Calculated properties

| compound | space group | system | theory | remark | result |
|---|---|---|---|---|---|
| NiSnBi₂ intermetallic | P3m1 | - | WC | - | density of states within about 0.4 eV of the Fermi level 0.633 states/eV per atom |
| PtMn₂Ni₂ intermetallic | P4/m | SL with (m, n) = (1, 1) | TPSS | - | density of states within about 0.4 eV of the Fermi level 0.754 states/eV per atom; spin polarisation near the Fermi level 9.69 %; largest spin moment on one atom 3.662 μB |
| B19 WIr | - | - | AM05 | - | density of states within about 0.4 eV of the Fermi level 0.615 states/eV per atom |
| hafnium zirconium titanium telluride HfZrTi₂Te₈ | P2₁/m | SL with (m, n) = (2, 2) | r²SCAN+D3(BJ) | doubtful: the k-mesh, or the interpolation on it, may be too coarse | density of states within about 0.4 eV of the Fermi level 0.386 states/eV per atom |
| CuAl | Pm-3m | - | PBEsol | - | density of states within about 0.4 eV of the Fermi level 0.324 states/eV per atom |
| ZrMnCoSn intermetallic | F4̄3m | - | PBEsol | - | density of states within about 0.4 eV of the Fermi level 0.856 states/eV per atom |
| hcp In | P6₃/mmc | - | HSE06 | - | density of states within about 0.4 eV of the Fermi level 0.420 states/eV per atom |
| La2CoNi | P-6m2 | 2 + 2 superlattice | MVS | - | density of states within about 0.4 eV of the Fermi level 0.832 states/eV per atom |